[DFT (r2SCAN)] Mg4RhCu in No. 97: ε2 at 0.5 eV excluding the intraband (Drude) term = 110, ε2 at 0.75 eV excluding the intraband (Drude) term = 95, ε2 at 1 eV excluding the intraband (Drude) term = 61, ε2 at 1.25 eV excluding the intraband (Drude) term = 30, ε2 at 1.5 eV excluding the intraband (Drude) term = 18, ε2 at 2 eV excluding the intraband (Drude) term = 15